DFT results

At the r²SCANh level, SnGe2N4 (Imma) ((010) biaxial strain, ε = +1.5%) shows a theoretical minimum direct band gap of 1.795 eV.